Calculated properties

| crystal | method | interface energy E_int [J/m^2] |
|---|---|---|
| Mg2Cu on SiGe(110) | r²SCAN | 0.64 |